Computed values

[r2SCAN-D4//ωB97X-D3(BJ)] loss of OH from SnF(OH)2 to give SnF(OH) in the gas phase (remark: not checked against measurements): bond dissociation energy at 0 K = 1.79 eV
[r2SCAN on r2SCAN+rVV10 geometries] a-Al2SiO5, reaction Si-O + H2O → Si-OH + H-O of one molecule with one Si-O bond, at one 1.57 Å bond picked for a low transition state, with the attacked Si bonded to 4 O, and the leaving O to 1 Si and 1 Al at an angle of 147° to the bond (remark: barely checked against measurements; a learned potential made the glass; other bonds change too; probably about 0.2 eV too low, to judge by coupled cluster on molecules; the search is unsure in glasses with a metal; includes the molecule's move from another atom, where it may react more easily; the attacked bond doesn't fully break): activation barrier (from the molecule's lowest state beside the bond) = 0.68 eV
[r2SCAN+rVV10] Zr:HfO2, tetragonal P42/nmc, 75% cation-site substitution, dopants ordered into adjacent cation planes in turn perpendicular to the polar-phase b axis, stress-free, Zr24Hf8O64 cell: density = 7.206 g/cm³, effective polar phonon frequency = 193 cm-1
[PBE0-D3(BJ)//ωB97X-D3(BJ)] gas-phase ion-pair formation e⁻ + Sn(O)Me2 → Sn(O)Me⁺ (rearranged) + CH3⁻ + e⁻ (remark: not checked against measurements): thermochemical threshold energy at 0 K = 7.68 eV
[harmonic transition-state theory on RPBE//rev-vdW-DF2] reaction Ti(cyclo[CCHCHCHCH])(N(CH3)2)3* → Ti(N(CH3)2)3* + cyclo[CCHCHCHCH]* on N/Ti-terminated TiN(100) (remark: no saddle, and the path may rise further): log10 of the forward rate constant in s⁻¹ (200 °C) = 0.2, log10 of the forward rate constant in s⁻¹ (300 °C) = 2.3, log10 of the forward rate constant in s⁻¹ (400 °C) = 3.9, log10 of the backward rate constant in s⁻¹ (300 °C, per site at unit coverages) = 8.2
[PBEsol ΔSCF on r2SCAN+rVV10 geometries] monoclinic HfO2(-111) hydroxylated to 2.3 bridged and 2.3 terminal OH groups/nm², surface O atom (bonded to 3 Hf, and to Hf of the adsorbate; 1.5 Å below the adsorbate-free surface's top heavy atom) beside the adsorbed product of the step O-H* + O-Hf(NMe2)3* → (O)2Hf(NMe2)2* + HNMe2 (earlier: Hf(NMe2)4 binds at O-H and loses NMe2 as HNMe2), coverage 0.76 per nm² (remark: its lab check passed, but had no case like this; the product may have lower forms): core-level O 1s binding energy (from the vacuum level of the adsorbate-free surface, calibrated to one measured line) = 535.45 eV, core-level O 1s binding-energy shift (relative to the substrate's own line) = 0.10 eV
[r2SCAN+rVV10 with HSE06 band edges] wurtzite CdSe, N_i defect (remark: a lower state may be missing; such peaks were too low in GaN): emission peak if radiative (hole capture at charge 0) = 0.42 eV
[r2SCAN on r2SCAN+rVV10 geometries] amorphous Si:H at 10 at.% H concentration (cell composition H12Si108), reaction Si-H + H2 → Si-H + H2 of one molecule with one Si-H bond, mean over 3 typical bonds (remark: barely checked against measurements; a learned potential made the glass; some cells of the glass have a lower form; probably about 0.2 eV too low, to judge by coupled cluster on molecules): transition-state energy (relative to the free gas and the empty glass) = 2.56 eV
[transition-state theory on optB88-vdW//r2SCAN+rVV10] a-Al2O3 slab with 7.2 surface OH per nm², reaction CHO2* + H* → HCOOH at a full inhibitor layer of HCOOH (bound by HCOOH + OH* → CHO2* + H2O; 4.5 per nm²), 1.11 nm² cell (remark: r2SCAN+rVV10 missed its lab check on layers' densities and losses; one patch of a glass that a learned potential made; other bonds change too; the loss may only thin the layer; the slab has a lower form): log10 of the net rate per site in s⁻¹, ignoring competing reactions (150 °C) = 1.4, log10 of the net rate per site in s⁻¹, ignoring competing reactions (250 °C) = 4.2, log10 of the net rate per site in s⁻¹, ignoring competing reactions (350 °C) = 5.8, log10 of the net rate per site in s⁻¹, ignoring competing reactions (450 °C) = 6.9
[optB88-vdW//rev-vdW-DF2] CH3CHCH* → CH3CCH* + H* on the Al-terminated Al3Ti(110) surface (remark: not checked against measurements): reaction energy (each species adsorbed separately) = 0.01 eV
[PBE0-D3(BJ)] gaseous [CuF]2: dipole moment = 6.39 D, HOMO energy = -7.17 eV, calculated HOMO-LUMO gap = 3.44 eV, zero-point energy = 12.1 kJ/mol, standard entropy at 298 K = 326 J/(mol K), harmonic wavenumber of the strongest infrared band = 677 cm-1
[DFT-HSE06] cubic diamond (C), N_i defect, in its lowest form at each charge: relaxation volume (charge 0) = 9.7 Å³, slope of the formation energy with tensile biaxial strain in the (001) plane (charge 0, minimum over orientations) = -694 meV/%, slope of the formation energy with tensile biaxial strain in the (001) plane (charge 0, maximum over orientations) = -112 meV/%, slope of the formation energy with tensile strain under uniaxial stress along [110] (charge 0, minimum over orientations) = -344 meV/%, slope of the formation energy with tensile strain under uniaxial stress along [110] (charge 0, maximum over orientations) = -45 meV/%
[HSE06 on r2SCAN geometries] amorphous In-Zn oxide (In:Zn = 1:2), O atom (bonded to 2 In and 2 Zn; 3.85 Å from the defect) at an O vacancy holding one H (charge -1; as H on metal; the missing O was bonded to 1 In and 2 Zn; nearest metals Zn at 1.8 Å, Zn at 2.0 Å, In at 2.2 Å, In at 3.2 Å and Zn at 3.3 Å) (remark: such values missed their lab check; a learned potential made the glass; it may ionize in a larger cell; metals trap two of the electrons, and in HSE06 such forms are almost never as stable as charge +1): quadrupole coupling C_Q of ¹⁷O = -2.97 MHz
[optB88-vdW//rev-vdW-DF2] MoOCl2 on Si-terminated h-MoSi2(10-11) (remark: the same calculation in rev-vdW-DF2 missed its lab check on binding energies): harmonic free energy of adsorption at 10 Pa (200 °C) = -2.81 eV, harmonic free energy of adsorption at 10 Pa (300 °C) = -2.51 eV, harmonic free energy of adsorption at 10 Pa (400 °C) = -2.20 eV
[RPBE-D3//r2SCAN+rVV10] NH3 adsorbed on hydroxylated bixbyite Y2O3(111), with 3.1 bridging OH per nm², coverage 0.52 per nm², intact (remark: not checked against measurements; a bond of the surface opens): adsorption energy (negative if bound) = -0.77 eV
[HSE06 on r2SCAN geometries] amorphous gallium-zinc oxide (1:2 Ga:Zn), O atom (bonded to 2 Ga and 1 Zn; 2.76 Å from the defect) at interstitial H (charge -1; as a hydroxyl; nearest metals Zn at 2.4 Å, Ga at 2.5 Å, Zn at 2.5 Å, Zn at 2.5 Å and Ga at 3.0 Å) (remark: such values missed their lab check; a learned potential made the glass; metals trap two of the electrons, and in HSE06 such forms are almost never as stable as charge +1): quadrupole coupling C_Q of ¹⁷O = 5.20 MHz
[DD-RSH-CAM] rhombohedral LiNbO3 (R3c), Sn_Li defect (remark: a charge may not be stable): zero phonon line (hole capture at charge +2) = 4.91 eV, relaxation energy (hole capture at charge +2) = 0.79 eV, mean phonon energy (hole capture at charge +2) = 97 meV, lower bound on the Huang Rhys factor (hole capture at charge +2) = 8.1, classical barrier to nonradiative capture (hole capture at charge +2) = 5.41 eV, emission peak if radiative (hole capture at charge +2) = 4.12 eV
[HSE06-D3//r2SCAN+rVV10] Zr(NEtMe)4 adsorbed on bare MgO(100), coverage 0.71 per nm², intact (remark: not checked against measurements): adsorption energy (negative if bound) = -2.39 eV
[r2SCAN+rVV10] OH-terminated α-cristobalite SiO2(101) with 4.9 OH nm⁻² as single silanols, reaction O-AlMe2* + NH2 → O-AlMe(CH2)* + NH3 (hydrogen abstraction by a radical; following O-H* + AlMe3 → O-AlMe2* + CH4; the grafted Al is bonded to one O and one OH of the surface), 1.63 nm² cell (remark: not checked against measurements): reaction energy (from the separated reactants to the separated products) = -0.43 eV, reaction energy (from the separated reactants to the adsorbed products, before desorption) = -0.78 eV, desorption energy of the gaseous product = 0.35 eV
[r2SCAN + Landauer transport] Ru(0001)/a-TiN/Ru(0001) sandwich with a roughly 10 Å melt-quenched TiN layer between hcp Ru electrodes, the lowest in energy of 3 small samples, listed from the bottom up, close-packed rows parallel (remark: this method missed its lab check on sharp joins of pure metals; a learned potential made the glass): specific resistance = 4.37 fΩ m², mean electron reflection probability = 88.1 %, Landauer conductance per area = 0.2017 ×10¹⁵ S/m²
[RPBE//rev-vdW-DF2] bond scission in CH3NH* to give CH3* and NH* on the N-terminated ε-TaN(10-11) slab (remark: not checked against measurements): reaction energy (each species adsorbed separately) = -0.94 eV
[DFT-PBEsol] D022 Al3Hf, D022 structure (remark: not checked against measurements): squared Drude plasma energy (along a) = 24.6 eV², squared Drude plasma energy (along c) = 21.1 eV²
[B2GP-PLYP-D3(BJ)//ωB97X-D3(BJ)] gas-phase dissociative ionization e⁻ + Fe(acac)2 → Fe(acac) + acac⁺ (rearranged) + 2 e⁻, acac: acetylacetonato (remark: not checked against measurements; a ground state's spin is unsure): thermochemical threshold energy at 0 K = 13.27 eV
[r2SCAN+rVV10] clean Ru(0001), reaction CCTBA → Co2(CO)5(C6H10)* + CO* (CCTBA = dicobalt hexacarbonyl tert-butylacetylene), 1.01 nm² cell (remark: not checked against measurements; other bonds change too): reaction energy (from the separated reactants to the adsorbed products, with the surface annealed) = -7.62 eV